DFT results

* zinc-blende MnTe, ε_biax = +0.75% in the (111) plane: PBEsol orbital contribution to the magnetic moment of the most magnetic element 0.030 μB, energy relative to the unstrained structure 0.407 meV/atom, half-trace of the in-plane stress tensor (compression negative) 0.376 GPa
* AlNiCo [I4mm, No. 107]: BEEF-vdW orbital contribution to the magnetic moment of the most magnetic element 0.052 μB
* Ni₃Pt₄Cr [I4/mmm, No. 139], ε_[001] = -3.6%, uniaxial: r2SCAN (remark: doubtful) orbital contribution to the magnetic moment of the most magnetic element 0.015 μB, energy relative to the unstrained structure 10.55 meV/atom, tension-positive uniaxial stress -6.623 GPa
* CoNi2Pd [P4/mmm]: WC orbital contribution to the magnetic moment of the most magnetic element 0.091 μB
* FeS [P6̄m2, No. 187]: PBEsol (remark: not the ground state) orbital contribution to the magnetic moment of the most magnetic element 0.038 μB
* AlB2-type CrB₂ [P6/mmm, No. 191], ε_biax = -1.5% in the (0001) plane: PBEsol orbital contribution to the magnetic moment of the most magnetic element -0.008 μB, energy relative to the unstrained structure 4.547 meV/atom
* SnCo₂Mn [Fm3̄m, No. 225], ε_[110] = +3%, uniaxial: PBEsol orbital contribution to the magnetic moment of the most magnetic element 0.020 μB, energy relative to the unstrained structure 7.964 meV/atom, tension-positive uniaxial stress 6.843 GPa
* Ru₂CoSb [Fm3̄m, No. 225]: rVV10 orbital contribution to the magnetic moment of the most magnetic element 0.134 μB